HISS run on O vacancy with added F near the interface of orthorhombic Hf0.5Zr0.5O2(100) on amorphous SiO2, 0.7 Å deep in the o-phase Hf0.5Zr0.5O2, relative to interface 1 (remark: one site in one model; shallow levels aren't counted) finished: stable charge state with the Fermi level at the VBM of orthorhombic Hf0.5Zr0.5O2 = 1 e, preferred charge state with EF at the bottom of the conduction band of orthorhombic Hf0.5Zr0.5O2 = 0.00 e